* low-cristobalite SiO2 (101) facet terminated by single silanols at 4.9/nm², Br atom (bonded to Zr; one of 4 alike) of intact adsorbed ZrBr4, coverage 0.61 per nm²: r2SCAN on r2SCAN+rVV10 geometries ground-state Bader charge of Br -0.57 e, Bader charge on Br in the core-hole state, including the charge of the hole 0.09 e, increase in the adsorbate's Bader electron population with the core hole (an overestimate of the charge transfer) 0.10, initial-state ΔBE(Br 3d5/2) range across like atoms (max − min) 0.41 eV
* gaseous GaHEt2⁻, doublet, anion of: diethylhydridogallium: ωB97X-D3(BJ) (remark: the ion is at best metastable) zero-point vibrational energy (ZPVE) 3.647 eV
* the gas-phase dissociation Ru(C4H6)(CO) → Ru(C4H6) + CO, ligand: butadiene: PBE0-D3(BJ)//ωB97X-D3(BJ) (remark: not checked against measurements) BDE(0 K) 2.44 eV
* clean (110) facet of Mo, MoCl5 adsorbed on a full inhibitor layer of 3-hexyne (bound by hexyne → C6H9* + ½ H2; 3.3 per nm²), 1.54 nm² cell: optB88-vdW//r2SCAN+rVV10 (remark: not checked against measurements; the adsorbed precursor is ionized, so this holds only at about one per cell) adsorption energy for molecular (undissociated) adsorption, negative if favorable -1.53 eV
* layered hexagonal Ga0.75Sc0.25N alloyed with In (12.5% of the cation sublattice), flat layers imposed, stress-free, one quasi-random Ga30Sc12In6N48 cell: r2SCAN+rVV10 (remark: not checked against measurements) total energy difference with respect to the wurtzite phase 247.5 meV per formula unit
* thermal ALD of Rh on Rh(111) using CpRh(C2H4)2 followed by H2, doses: 10 Pa for 2 s then 100 Pa for 10 s, with 5 s purges: a mean-field microkinetic model on rev-vdW-DF2 (worse than guessing on published processes) (remark: this model missed its lab check; the model has no sink for the precursor's carbon, so any that stays limits growth; no sign that the precursor is stable; the precursor may go on decomposing, so the real window may end far lower; the film may be impure) ALD window upper limit (scan range 50–400 °C) 400 °C
* hydroxylated w-ZnO(0001) with a bridging OH coverage of 5.6 nm⁻², surface Zn atom (bonded to 4 O, and to O of the adsorbate; 1.1 Å below the adsorbate-free surface's top heavy atom) beside reacted acetic acid (split into C2H3O2 (on Zn) and H (on O)), coverage 0.92 per nm²: HSE06 ΔSCF on r2SCAN+rVV10 geometries (remark: the slab has an unscreened polarization field; the slab's own field lowers the top's lines by roughly 0.2 eV against the substrate's; other products may be lower) E_B(Zn 2p3/2) − E_B(substrate Zn 2p3/2) 0.29 eV
* amorphous Si40O40N18C10H14 cell representing SiOCN with 11 at.% H, one NO molecule, at one cell's bottleneck, in a ring of 9 Si, 2 C, 4 N and 3 O atoms, centred 1.96 Å from the nearest atom of the undisturbed glass, closest contact N to H 2.33 Å: rev-vdW-DF2 on r2SCAN+rVV10 geometries (remark: not checked against measurements; the glass is a bond-switching model; the search can miss sites where the gas takes an electron or reacts) E_a for permeation (highest transition state on the easiest route through the glass vs. the free gas) 0.88 eV, percolation barrier for diffusion through the glass, measured from the deepest site 1.25 eV
* hydroxylated α-Al2O3(0001), with 15.3 bridging OH per nm², O atom (in AlHO; bonded to H and Al) of the adsorbed product of the step (O)2AlMe* + H2O → (O)2Al(OH)* + CH4 (earlier: AlMe3 monomer binds at O-H and loses Me as CH4, then the grafted group loses Me as CH4 to another O-H), coverage 0.73 per nm²: r2SCAN+rVV10 (remark: the product may have lower forms) O–H bond length 0.95 Å, O–Al bond length 1.70 Å, vertical offset Δz from the highest non-H atom of the pre-adsorption surface 2.7 Å
* amorphous multicomponent oxide with In, Ga and Zn cations in a mole ratio of 1:3:6, O atom (bonded to 1 In and 3 Zn; 3.36 Å from the defect) at an O vacancy holding one H (charge +1; as H on metal; the missing O was bonded to 2 In, 1 Ga and 1 Zn; nearest metals In at 1.8 Å, Zn at 2.2 Å, Ga at 2.2 Å, In at 2.5 Å and Zn at 3.4 Å): LAK on r2SCAN geometries (remark: such values missed their lab check; a learned potential made the glass; includes a lasting rearrangement of the glass) electric quadrupole coupling constant C_Q of the O-17 nucleus -1.87 MHz
* monoclinic zirconia (No. 14), interstitial Ti atom: HSE06 (remark: a lower state may be missing; this method missed its lab check on levels) FWHM at 300 K of the luminescence from electron capture by a centre of charge +4 0.73 eV
* InGaZnO4 (amorphous, low density, 4.75 g/cm³), Zn atom (bonded to 3 O; to 4 O without the defect; 2.26 Å from the defect) at an O vacancy (charge 0; the missing O was bonded to 1 In and 3 Zn; nearest metals Zn at 1.6 Å, In at 1.6 Å, Zn at 2.3 Å, Zn at 3.0 Å and Zn at 3.1 Å): LAK on r2SCAN geometries (remark: such values missed their lab check; a learned potential made the glass; includes a lasting rearrangement of the glass; the sign means little, as η is near 1) ⁶⁷Zn quadrupolar coupling constant C_Q 41.5 MHz
* adlayer of vtms on Al-terminated θ-CuAl2(001), 1.46 nm² cell, vtms: vinyltrimethylsilane, SiC5H12: RPBE//rev-vdW-DF2 (remark: not checked against measurements) ΔE_ads per adsorbate (mean, 0.7 nm^-2, negative = exothermic) -0.54 eV, ΔE_ads per adsorbate (mean, 1.4 nm^-2, negative = exothermic) -0.47 eV, ΔE_ads per adsorbate (mean, 2.1 nm^-2, negative = exothermic) -0.32 eV, ΔE_ads per adsorbate (mean, 2.7 nm^-2, negative = exothermic) -0.22 eV
* gaseous OsCl, name: osmium monochloride: binary-encounter-Bethe (BEB) theory on Hartree-Fock orbitals with an ωB97M-V threshold (remark: not checked against measurements; its ionization threshold is unsure; Hartree-Fock's electronic state may differ from DFT's) electron-impact ionisation rate coefficient for Maxwellian electrons at kT = 2 eV 3.9e-16 m³/s, electron-impact ionisation rate coefficient for Maxwellian electrons at kT = 3 eV 2.8e-15 m³/s, electron-impact ionisation rate coefficient for Maxwellian electrons at kT = 5 eV 1.6e-14 m³/s, electron-impact ionisation rate coefficient for Maxwellian electrons at kT = 10 eV 7.3e-14 m³/s
* gaseous CBr3⁺, singlet, cation of: tribromomethyl radical: ωB97X-D3(BJ) harmonic frequency 1 of 6 (lowest to highest) 182 1/cm, harmonic frequency 2 of 6 (lowest to highest) 183 1/cm, harmonic frequency 3 of 6 (lowest to highest) 337 1/cm, harmonic frequency 4 of 6 (lowest to highest) 443 1/cm, harmonic frequency 5 of 6 (lowest to highest) 937 1/cm, harmonic frequency 6 of 6 (lowest to highest) 937 1/cm
* bare Ru(0001), etch step HBr(g) → Br (on 3 Ru) + H (on 3 Ru) (HBr breaking its H-Br bond), 1.01 nm² cell: r2SCAN+rVV10 ZPE correction to the reaction energy (separated reactants → product) 0.02 eV
* individual Sb atom on free-standing graphene with a pore-6 defect (six atoms of one ring removed), its 6 edge atoms each decorated with a single H, where it lands, in a periodic sheet of 72 atoms: r2SCAN+rVV10 electron work function at the surface on the atom's side 4.21 eV
* TaC (tantalum carbide) (No. 225), vacancy-assisted Si migration, on Ta's site, paired with a vacancy of Ta: r²SCAN (remark: not checked against measurements; a saddle isn't fully relaxed; activation energies built on it missed their lab check) activation energy for migration in three dimensions 4.29 eV, highest saddle-point energy for solute jumps, relative to the most stable solute–vacancy pair 1.21 eV
* H-for-O substitution in a monoclinic HfO2(010) stack with Mo(110) electrodes on both sides, 1.8 Å from the electrode's outer plane at interface 1, at a site bonded to 2 Hf + 2 Mo, 9.4×10¹³ per cm²: HSE06 (remark: one site in one model; the defect moves or rebonds away from this site; only its sign was checked against measurements) ΔSBH for electrons (positive = increase in effective work function) 0.02 eV
* the gas-phase dissociative ionization e⁻ + Au(PMe3) → Au + PMe3⁺ + 2 e⁻: ωB97M-V//ωB97X-D3(BJ) (remark: not checked against measurements) 0 K thermochemical limit for the reaction 9.02 eV
* aqueous-phase rupture of the Zr–O linkage in Zr(OH)3-OZr(OH)3, a cluster mimicking ZrO2, by HF2⁻ in the presence of NH4⁺, 3 further explicit waters, etchant at 1 mol/L, its parts already together, a path on which the metal first binds the new group: ωB97M-V/SMD//B3LYP-D4 (remark: this method missed its lab check; in ωB97M-V/SMD it lies below a neighboring minimum, so is no barrier from that side; includes the metal's uptake of water; the metal may hold too few waters; forms with a further bridge, which can be much lower, were left out) Gibbs energy ΔG of transition state 3 (zirconium–fluorine bond formation) at 25 °C with respect to the reactants at infinite separation -91.7 kJ mol⁻¹, ΔG(TS4) vs. separated reactants (Zr–O cleavage, 25 °C) -106.8 kJ mol⁻¹
* Ta substituting for Ni at the Σ5 (310)[001] symmetric tilt grain boundary in CsCl-type NiAl, substituting on the most compressed Ni site, one solute atom per 0.78 nm²: r²SCAN (remark: not checked against measurements) energy of the segregated solute minus that of the solute on a substitutional site in bulk NiAl -0.56 eV
* wurtzite-type AlN with magnesium substituted on 8.33% and titanium on 8.33% of the cation sites, (0001) film at +1% biaxial strain, one quasi-random Al40Mg4Ti4N48 cell: r²SCAN (remark: the same calculation in r2SCAN+rVV10 missed its lab check) kt2 (electromechanical coupling) 12.6 %
* wurtzite AlN (P63mc), interstitial Au, in the lowest form on its migration path: r²SCAN (remark: a rival form or path lies close; not checked against measurements) lowest principal value of the defect elastic dipole, q = -1, Fermi energy at the valence-band maximum (expansion positive) 27.0 eV, middle principal elastic dipole moment at charge -1, Fermi level at VBM (sign convention: positive expands the crystal) 31.1 eV, maximum principal elastic dipole, charge -1, E_F − E_VBM = 0 (positive for expansion) 38.4 eV
* Ge–H oxidation reaction between the germanium model cluster GeH(GeH3)2-H and H2O2 in water, 3 further explicit waters, etchant at 1 mol/L, one-step oxidation: ωB97M-V/SMD//B3LYP-D4 (remark: this method missed its lab check; probably too high, as this functional overestimates saddles with a long O-O bond) Gibbs free energy of activation relative to the separated reactants at 25 °C (Ge–O and H–O forming, Ge–H and O–O breaking, 4 H transferred) 159.6 kJ mol⁻¹
* gaseous TaCl4(NEtMe), name: tetrachloro(ethylmethylamido)tantalum: ωB97X-D3(BJ) distance from the Ta centre to the nearest ligand Cl atom 2.312 Å, longest centre–ligand distance r_max(Ta–Cl) 2.339 Å, r(Ta-N) 1.897 Å, smallest ∠(Cl–Ta–Cl) 87 deg, max. bond angle Cl-Ta-Cl 165 deg, smallest angle between Ta–Cl and Ta–N bonds at the same Ta atom 98 deg
* gas-phase dissociative electron attachment e⁻ + Zn(NEt2)2 → Zn(NEt2)⁻ + NEt2: B2GP-PLYP-D3(BJ)//ωB97X-D3(BJ) (remark: not checked against measurements) 0 K thermochemical limit for the reaction 1.89 eV
* rearranged form of fluorinated β-Ga2O3(010), with terminal F and bridging F, after replacing 2.9 O per nm² by 2 F each, reaction O(surface) + F2(g) → 2 F(surface) + 1/2 O2(g), 1.37 nm² cell: RPBE//r2SCAN+rVV10 (remark: not checked against measurements; a rebuilt layer, which a real surface needn't reach) mean reaction energy between zero coverage and this coverage -3.73 eV
* the gas-phase ion-pair formation e⁻ + Ag(C2H4) → Ag⁻ + C2H4⁺ + e⁻: CCSD(T)//ωB97X-D3(BJ) (remark: not checked against measurements) 0 K thermochemical limit for the reaction 9.28 eV
* *CH3CH → *CH3C + *H over Pt(111): harmonic transition-state theory on rev-vdW-DF2 (remark: this method missed its lab check on barriers) log10(k_f/s⁻¹) at 200 °C 11.5, log10(k_f/s⁻¹) at 300 °C 11.7, log10(k_f/s⁻¹) at 400 °C 11.9, base-10 logarithm of the per-site reverse rate constant in s⁻¹ at 300 °C and unit coverages 3.4
* vacant Si site near the interface between a pseudomorphic Si0.75Ge0.25 layer and its Si(001) substrate, 7.6 Å into the Si0.75Ge0.25 from interface 1, at a site bonded to 1 Ge + 3 Si, Fermi level at the VBM of Si0.75Ge0.25, against Si: HISS (remark: one site in one model; not checked against measurements) formation energy (q = +2) 4.37 eV, formation energy (q = +1) 4.24 eV, formation energy (q = 0) 4.36 eV, formation energy (q = -1) 5.10 eV, formation energy (q = -2) 6.15 eV
* Ge (germanium) (No. 227), 1/2[1-10](111) slip, in the glide set: HSE06 on r2SCAN geometries (remark: not checked against measurements; the cell has little or no gap) unstable stacking energy, atoms relaxed laterally as well as along the fault normal 1726 mJ/m²